First-principles data

compound & space group & system & functional & remark & isotropic ²⁷Al hyperfine coupling a [MHz] & axial ²⁷Al hyperfine coupling b (A∥ = a + 2b) [MHz] \\
\hline
wurtzite AlN & P63mc & Mg on Al's site next to Ti on Al's site, charge +1, spin 1/2, about Cs symmetry, nucleus: Al with 4 N at 1.87 to 1.91 Å, 1.91 Å from the atom with the most spin & r2SCAN on HSE06 geometries & the isotropic part lacks core polarization & -23.2 & 0.90 \\
sapphire (Al$_{2}$O$_{3}$) & - & O-Hf pair ($\mathrm{O_{i}}$–$\mathrm{Hf_{Al}}$), charge 0, spin 1/2, about C1 symmetry, nucleus: Al with 6 O at 1.83 to 2.03 Å, 1.91 Å from the atom with the most spin & PBEsol on HSE06 geometries & this charge is never the stable one; the isotropic part lacks core polarization & -10.9 & 0.84 \\